DFT results

[r2SCAN+rVV10] fluorinated anatase TiO2(101) (10.3 F nm⁻²), reaction Ti* + 4 F* + 4 SiI4(g) → Ti vacancy + TiI4(g) + 4 SiFI3(g) at a top Ti atom (originally bonded to 4 O and 2 F), A = 1.16 nm² per surface cell (remark: this method missed its lab check on which materials etch): energy of the overall reaction per atom removed = 2.47 eV
[LAK on r2SCAN geometries] amorphous Ga-Zn oxide (Ga:Zn = 1:2), H atom (neighbours Ga at 1.58 Å (which has 3 O), Zn at 2.12 Å (3 O); nearest O at 2.56 and 2.56 Å) at an O vacancy holding one H (charge +1; as H on metal; the missing O was bonded to 1 Ga and 3 Zn; nearest metals Ga at 1.7 Å, Zn at 2.2 Å, Zn at 2.3 Å, Zn at 2.6 Å and Zn at 3.4 Å) (remark: such values missed their lab check, which had only other elements; a learned potential made the glass): electric quadrupole coupling constant C_Q of the ²H nucleus = 0.072 MHz, EFG asymmetry parameter η = 0.14
[DFT (r2SCAN)] cubic KTaO3 (Pm-3m, no. 221), cubic perovskite, uniaxial tension along [111], lateral stresses relaxed (remark: run without spin, though a magnetic state lies lower at the highest stress; past the first instability in r2SCAN): volumetric strain at a tensile strain of 30% = 15.7 %, volumetric strain at a tensile strain of 32.5% = 17.4 %, volumetric strain at a tensile strain of 35% = 19.2 %, volumetric strain at a tensile strain of 37.5% = 21.1 %, volumetric strain at a tensile strain of 40% = 23.0 %, volumetric strain at a tensile strain of 42.5% = 25.0 %
[rev-vdW-DF2] elementary step Si3H8(ads) + Br(ads) → SiH3SiH2SiH2(ads) + HBr(ads) on Si-terminated Mo3Si(110) at a precoverage of 7.4 Br nm⁻², lateral cell area: 1.35 nm² (remark: this method missed its lab check on clean surfaces' barriers; the barrier may be too high, as the path starts above the reactants' lowest state; the layer rearranges into a higher form than its reference, and a lower one may exist; it binds differently on the clean surface): transition-state destabilisation relative to the clean surface, both energies referenced to the gas (positive = less stable) = 3.90 eV
[hybrid DFT (HSE06)] 4H-SiC (P63mc), Rh on Si's site, 4H polytype, charge -1, spin 1, on the hexagonal site of Si, about Cs symmetry, nucleus: C with 3 Si at 1.83 Å and 1 Rh at 2.08 Å, 2.08 Å from the atom with the most spin (remark: the ground state is unsure): isotropic ¹³C hyperfine coupling constant = 18.8 MHz, b(¹³C) (where A∥ = a + 2b) = 6.67 MHz, spin density integrated over the atom's Voronoi cell = 0.173 electrons, PAW-sphere s spin population of the atom = 0.007 electrons, PAW-sphere p spin population of the atom = 0.074 electrons
[r2SCAN ΔSCF on r2SCAN+rVV10 geometries] Ru(0001), with a quarter layer of O in hcp hollows (2×2), Si atom (bonded to O and 3 C) of intact adsorbed SiMe3(OH), coverage 0.99 per nm² (remark: not checked against measurements): initial-state part of the Si 2p3/2 shift (relative to Si bonded to O and 3 C in gaseous SiMe3(OH), after adding the adsorbate-free surface's work function) = 1.42 eV
[ωB97M-V/C-PCM//B3LYP-D4] reaction H2O2 + Si(OH)3(OSiF2(OH)) → SiF2(OH)(OOH) + Si(OH)4 in aqueous solution, 1 M undissociated species in pure water, implicit solvent only (remark: checked against only a few measurements): G(products) − G(reactants) at 25 °C = 32.8 kJ/mol
[r2SCAN ΔSCF on r2SCAN+rVV10 geometries] amorphous InGaZnO4 surface at a coverage of 6.9 OH per nm², Zr atom (in Cl2Zr; bonded to 2 Cl, and to 3 O of the surface) of the adsorbed product of the step O-H* + O-ZrCl3* → (O)2ZrCl2* + HCl (earlier: ZrCl4 binds at O-H and loses Cl as HCl), surface coverage 0.86 nm⁻² (remark: its lab check passed, but had no case like this; one small patch, and a learned potential made the glass; the surface is metastable, as it has a lower form; its calibration, in a metal, may not carry over; the product may have lower forms; less sure for a transition metal in a compound): binding energy Eb of the zirconium 3d5/2 level with respect to the vacuum level of the surface without adsorbates (calibrated to one measured line) = 185.88 eV
[RPBE//r2SCAN+rVV10] (111)-oriented germanium in which every top surface atom carries one H atom, etch step Br2(g) → Br (on a further Ge) + Br (on the site's own Ge), with the surface's Ge-Ge and Ge-Ge (the named bond) parted, and Ge-H formed (the first reaction of Br2 near the Ge-Ge back bond of (*Ge)3GeH), 1.25 nm² slab model (remark: r2SCAN+rVV10 missed its lab check on barriers; a lower path may exist; another bond may react more easily): E(TS) − E(adsorbed reactants) = 0.75 eV, transition-state energy relative to the separated reactants = 0.79 eV, ΔE‡_rev = 0.81 eV, overall activation barrier ΔE‡ (largest uphill difference between any state and a subsequent one) = 0.79 eV
[DFT (r2SCAN)] an extra Cl atom in amorphous TiSi, in one cell, at the most stable site, with nearby atoms Ti 2.46, Ti 2.47, Ti 2.51, Ti 2.55, Ti 2.70, Ti 2.83 Å away, without zero-point energy (remark: not checked against measurements; a site's energy may be too low, if the glass itself settled; a most stable site has a host atom moved to another place, and a lower one may have been missed; a learned potential made the glass): absorption energy per atom at the most stable site relative to Cl2 gas = -0.64 eV
[PBEsol ΔSCF on r2SCAN+rVV10 geometries] α-cristobalite SiO2(101) slab with single (Q3) silanols at a coverage of 4.9 nm⁻², O atom (in C4H12NO3Si; bonded to 2 O) of the adsorbed product of the step O-SiMe2(NMe2)* + O3 → O-SiMe(NMe2)(OOOMe)* (earlier: SiMe2(NMe2)2 binds at O-H and loses NMe2 as HNMe2), surface coverage 0.61 nm⁻² (remark: not checked against measurements; the product may have lower forms; less sure, as electrons probably drifted into a level that the hole pulls down): O 1s CLS vs. O bonded to 2 O in gas-phase O3 = -7.27 eV
[PBEsol at r2SCAN's lattice] AlAs, Be dopant on an Al site next to a vacant As site (Be_{Al}–Vac_{As}), Cs-symmetric defect, net charge -1: mean Be–As distance over 3 neighbors of the defect Be atom in a 64-site cell with one k-point = 2.215 Å
[DFT (r2SCAN)] non-crystalline In–Ga–Zn oxide with [In]:[Ga]:[Zn] = 1:3:2, H atom (of a hydroxyl; nearest O at 0.965 and 2.18 Å; its O has Zn at 2.00 Å (which has 5 O), In at 2.26 Å (4 O)) at interstitial H (charge -1; as a hydroxyl; nearest metals Ga at 2.4 Å, Zn at 2.4 Å, In at 2.7 Å, Ga at 3.0 Å and Ga at 3.0 Å) (remark: such values missed their lab check, which had only other elements; a learned potential made the glass; metals trap two of the electrons, and in HSE06 such forms are almost never as stable as charge +1): electric quadrupole coupling constant C_Q of the ²H nucleus = 0.301 MHz, EFG asymmetry parameter η = 0.02
[r2SCAN on HSE06 geometries] orthorhombic HfO2 (Pca21, no. 29), Al dopant on a Hf site next to a vacant O site (Al_{Hf}–Vac_{O}), charge 0, spin 1/2, on the O site with 4 Hf at a mean 2.18 Å, about C1 symmetry, nucleus: O with 4 Hf at 2.12 to 2.32 Å, 4.12 Å from the atom with the most spin (remark: the electron may be partly the host's own): spin density integrated over the atom's Voronoi cell = 0.051 electrons
[DFT (r2SCAN)] rutile SnO2 (P42/mnm, no. 136), N dopant on an O site next to a N dopant on an O site (N_{O}–N_{O}), charge -1, Cs but nearly C2h symmetry, local vibrational mode: the highest of 2, mainly a stretch of Sn-N: modal KE fraction on the defect N with the smaller d_min(N–Sn) = 0.80, squared amplitude of the normalized mass-weighted eigenvector on an O atom close to the defect = 0.10, inclination to the crystallographic c axis of the motion of whichever defect N is nearer to its closest Sn = 90 °
[PBEsol on HSE06 geometries] HfZrO4 (Pc, no. 7), N dopant on an O site next to an Y dopant on a Hf site (N_{O}–Y_{Hf}), polar orthorhombic phase, Hf and Zr in alternate (001) planes, charge +3, spin 1/2, on the O site with 2 Hf and 1 Zr at a mean 2.11 Å, about C1 symmetry, nucleus: Zr with 6 O at 1.99 to 2.24 Å and 1 N at 2.26 Å, 2.26 Å from the atom with the most spin: CQ(⁹¹Zr) = 52.7 MHz, spin density integrated over the atom's Voronoi cell = 0.026 electrons
[BEEF-vdW on rev-vdW-DF2 geometries] bare monoclinic ZrO2(001), ordered monolayer of the alcohol C18H38O (R-OH → RO* + H*, R = octadecyl, H* on a surface anion) (remark: this kind of calculation missed its lab check): preferred areal density based on per-molecule energy (2.48 versus 3.73) = 2.48 molecules/nm²
[LAK on r2SCAN geometries] a-In-Ga-O (cation ratio In:Ga = 2:1), O atom (bonded to 3 In and 1 Ga; 3.94 Å from the defect) at an O vacancy with one H 2.6 Å away (charge -1; as H on metal; the missing O was bonded to 2 In and 1 Ga; the metals nearest to the vacant site are In at 1.4 Å, In at 1.9 Å, Ga at 2.2 Å, In at 3.4 Å and In at 3.4 Å) (remark: such values missed their lab check; a learned potential made the glass; metals trap two of the electrons, and in HSE06 such forms are almost never as stable as charge +1): ¹⁷O C_Q = -1.77 MHz
[PBEsol on HSE06 geometries] monoclinic Ga2O3, Fe dopant on a Ga site (Fe_{Ga}), charge -1, spin 2, on the Ga site with 6 O at a mean 2.00 Å, about Cs symmetry, nucleus: Ga with 4 O at 1.81 to 1.87 Å, 3.34 Å from the atom with the most spin, mean of 2 alike: ⁶⁹Ga quadrupole coupling constant = 18.4 MHz, spin density integrated over the atom's Voronoi cell = 0.006 electrons
[DFT (r2SCAN)] cubic BeTe (F-43m, no. 216), under uniaxial tension along [110], all other stress components relaxed: σ_true at 1% tensile strain = 1.04 GPa, σ_true at 2.5% tensile strain = 2.48 GPa, σ_true at 5% tensile strain = 4.59 GPa, σ_true at 7.5% tensile strain = 6.38 GPa, σ_true at 10% tensile strain = 7.87 GPa, σ_true at 12.5% tensile strain = 9.09 GPa
[DFT (r2SCAN)] Ca_Ga substitutional defect near the Al2O3/GaN(0001) interface, distance from interface 1 3.3 Å, within GaN, (0001) Ga-face in contact with Al2O3 (remark: one site in one model; a metastable level in HSE06; involves a charge at which the stack's own anions bond to each other; the same calculation in HSE06 missed its lab check): thermodynamic charge-state transition energy (+1/0) from the valence band top of GaN = 0.02 eV
[hybrid DFT (HSE06)] O vacancy with added F near the interface of nitrided SiO2 on the polar faces of 4H-SiC, Si-face (0001) 4H-SiC/nitrided a-SiO2 interface 1, 0.9 Å on the SiO2 side (remark: one site in one model; not checked against measurements): binding energy of F relative to a free F atom (positive if bound), charge state +1 before and after binding = 6.66 eV, binding energy of F relative to a free F atom (positive if bound), charge state 0 before and after binding = 4.35 eV, energy required to remove the bound F as a free atom when the Fermi level lies at the 4H-SiC valence band maximum (VBM) = 6.20 eV, binding energy with respect to free atomic fluorine for a mid-gap Fermi level in 4H-SiC (positive means favourable) = 5.12 eV, F binding energy relative to the gas-phase atom (positive when bound, electron chemical potential at the 4H-SiC CBM) = 4.73 eV
[hybrid DFT (HSE06)] sapphire (Al2O3), Hf dopant on an Al site next to a vacant Al site (Hf_{Al}–Vac_{Al}), charge 0, spin 1, about C1 symmetry, nucleus: Al with 6 O at 1.82 to 1.98 Å, 1.93 Å from the atom with the most spin, mean of 2 alike: ²⁷Al CQ = 3.24 MHz, EFG asymmetry parameter η = 0.55, spin density integrated over the atom's Voronoi cell = -0.007 electrons, PAW-sphere s spin population of the atom = -0.003 electrons, PAW-sphere p spin population of the atom = -0.004 electrons, d-projected spin magnetization within the atom's PAW sphere = -0.001 electrons
[DFT (r2SCAN)] cubic RuAl (Pm-3m, no. 221), K dopant on an Al site (K_{Al}) (remark: not checked against measurements): defect formation energy of dissolved K, chemical potentials fixed by bulk K and bulk Al = 8.26 eV